First-principles data

* H|Si1Ge1|CH3 at −3% strain with 5×10¹² holes per cm²: VASP (PBE, rigid bands) Stark-induced change in the band gap -70 meV, capacitive equivalent oxide thickness (CET) 1.81 nm